{"compound": "InGa3O6", "space_group": "P-1", "method": "DFT (r2SCAN)", "electron effective mass m* [m₀]": 0.25}
{"compound": "Mg3PdSn", "space_group": "Pmma", "method": "DFT (r2SCAN)", "bare Drude plasma energy [eV]": 5.95, "lowest of the three principal unscreened plasma energies [eV]": 4.95, "energy of the lowest-lying plasmon [eV]": 11.25, "plasmonic FOM (−Re ε/Im ε) at 633 nm": 0.52, "solar absorptance αs (opaque) [%]": 28, "daylight transmission at 10 nm thickness [%]": 17}
{"compound": "actinium nickel gallium oxide Ac₃Ni₂GaO₉", "space_group": "P3̄m1, no. 164", "method": "r2SCAN+U", "magnetization [T]": 0.13, "spin polarization of the density of states at the Fermi level [%]": 100}
{"compound": "ZrMn2GeC", "space_group": "Cmcm", "method": "r2SCAN with spin–orbit coupling", "anisotropy constant K [MJ/m³]": 0.73, "MAE [meV per magnetic atom]": 0.16}
{"compound": "Mn₅B₂As", "space_group": "I4/mcm, no. 140", "method": "DFT (r2SCAN)", "orbital-resolved DOS at EF for Mn 3d (eV⁻¹ per Mn atom)": 0.81, "orbital-resolved DOS at EF for B 2p (eV⁻¹ per B atom)": 0.11, "orbital-resolved DOS at EF for As 4s (eV⁻¹ per As atom)": 0.016, "orbital-resolved DOS at EF for As 4p (eV⁻¹ per As atom)": 0.25}
{"compound": "Bi₃OBr₇", "space_group": "P3m1, no. 156", "method": "r2SCAN+rVV10 shifted to the HSE06 gap", "static index of refraction (electronic only)": 2.31, "optical permittivity ε_opt": 5.35, "refractive index n (λ = 589 nm)": 2.47, "birefringence Δn at long wavelengths": 0.082, "birefringence Δn at 589 nm": 0.103, "V-number": 11}
{"compound": "cesium lithium cadmium bromide CsLiCdBr₄", "space_group": "P2₁/m, no. 11", "method": "hybrid DFT (HSE06)", "computed smallest direct gap [eV]": 4.19, "computed band gap with SOC [eV]": 4.13}
{"compound": "intermetallic Mg₅TaPt₆", "space_group": "Cmmm, no. 65", "method": "DFT (r2SCAN)", "density of states at the Fermi level with spin-orbit coupling [per eV per atom]": 0.32, "cohesive energy per atom with spin-orbit coupling (SOC) [eV/atom]": 4.73}
{"compound": "Ce₄Ga₂O₄S₅", "space_group": "P1, no. 1", "method": "DFT (r2SCAN)", "Ga 4p orbital occupancy per atom": 1.1, "centre of gravity of the occupied Ga 4p states with respect to the Fermi energy [eV]": -3.46, "O 2p orbital occupancy per atom": 4.6, "centre of gravity of the occupied O 2p states with respect to the Fermi energy [eV]": -4.22, "S 3p orbital occupancy per atom": 4.6, "centre of gravity of the occupied S 3p states with respect to the Fermi energy [eV]": -2.99}
{"compound": "lanthanum aluminum americium oxide LaAl₂AmO₆", "space_group": "Imm2, no. 44", "method": "DFT (r2SCAN)", "energy above hull (E_hull) [meV atom⁻¹]": 12, "E_coh per atom [eV/atom]": 6.50, "crystallographic density Dx [g/cm3]": 8.22, "DFT+SOC formation energy [eV/atom]": -3.463}
{"compound": "intermetallic Y₃ZrCu₄", "space_group": "P4/mmm, no. 123", "method": "DFT (r2SCAN)", "DOS at EF [per eV per atom]": 0.54}
{"compound": "beryllium telluride BeTe", "space_group": "P4₂/mnm, no. 136", "method": "DFT (r2SCAN)", "energy above hull (E_hull) [meV atom⁻¹]": 70, "E_coh per atom [eV/atom]": 3.43, "crystallographic density Dx [g/cm3]": 4.77, "DFT+SOC formation energy [eV/atom]": -0.384, "observed": "BeTe (F-43m): cohesive energy = 661 kJ/mol, or 3.43 eV per atom (heats of formation), density = 5.09 g/cm³"}
{"compound": "lanthanum rhodium platinum phosphide La₂RhPtP₂", "space_group": "P6̄m2, no. 187", "method": "DFT (r2SCAN)", "interband part of Im ε(ω) at a photon energy of 0.5 eV": 43, "interband part of Im ε(ω) at a photon energy of 0.75 eV": 34, "interband part of Im ε(ω) at a photon energy of 1 eV": 28, "interband part of Im ε(ω) at a photon energy of 1.25 eV": 22, "interband part of Im ε(ω) at a photon energy of 1.5 eV": 14, "interband part of Im ε(ω) at a photon energy of 2 eV": 9.1}
{"compound": "CeOBr₂", "space_group": "P6₃/mmc, no. 194", "method": "hybrid DFT (HSE06)", "computed electronic band gap [eV]": 2.0}
{"compound": "intermetallic CaMg₂Ag₄Zn", "space_group": "R3̄m, no. 166", "method": "DFT (r2SCAN)", "interband part of Im ε(ω) at a photon energy of 3 eV": 6.2, "interband part of Im ε(ω) at a photon energy of 5 eV": 3.3}
{"compound": "C21H16Cl2O", "space_group": "P-1", "method": "r2SCAN+rVV10", "ΔHf [eV/atom]": -0.1}